First-principles data

Compound, Space group, Case, Functional, Remark, Result
GaN (gallium nitride), -, "In–F defect pair (In_Ga–F_N), charge +1, spin 1/2, about Cs symmetry, nucleus: Ga with 4 N at 1.93 to 1.97 Å, 5.52 Å from the atom with the most spin, mean of 2 alike", PBEsol on HSE06 geometries, this charge is never the stable one, ⁶⁹Ga quadrupole coupling constant 8.32 MHz; net unpaired spin inside the atomic Voronoi polyhedron 0.003 electrons
β-Ga2O3, C2/m, "Re on Ga's site, charge +1, spin 3/2, on the Ga site with 6 O at a mean 2.00 Å, about Cs symmetry, nucleus: Ga with 4 O at 1.82 to 1.89 Å, 3.37 Å from the atom with the most spin", HSE06, -, ⁶⁹Ga quadrupole coupling constant 20.1 MHz; quadrupole asymmetry parameter 0.06; net unpaired spin inside the atomic Voronoi polyhedron 0.005 electrons; s-orbital spin population in the atom's PAW sphere 0.003 electrons; spin-up minus spin-down p occupation in the atom's PAW sphere 0.003 electrons; integrated d spin density inside the atomic PAW sphere 0.001 electrons